Calculated properties

cubic Co in Fm-3m, N trapped at a vacancy, ferromagnetic, N next to 5 Co
functional: RPBE
remark: not checked against measurements
binding energy of interstitial N to the vacancy (positive if they attract, without zero-point energy): 0.42 eV
binding energy of interstitial N to the vacancy (positive if they attract, with zero-point energy): 0.42 eV

cubic PtAl2 in Fm-3m, N trapped at a vacancy of Pt, N next to 4 Al
functional: PBEsol on rescaled r2SCAN geometries
remark: not checked against measurements; a lower, broken-up form of the interstitial isn't counted
binding energy of interstitial N to the vacancy (positive if they attract, without zero-point energy): 2.47 eV
binding energy of interstitial N to the vacancy (positive if they attract, with zero-point energy from r2SCAN): 2.48 eV

tetragonal CuAl2 in I4/mcm, N trapped at a vacancy of Al, N next to 4 Al
functional: RPBE on rescaled r2SCAN geometries
remark: not checked against measurements
binding energy of interstitial N to the vacancy (positive if they attract, without zero-point energy): 0.23 eV
binding energy of interstitial N to the vacancy (positive if they attract, with zero-point energy from r2SCAN): 0.23 eV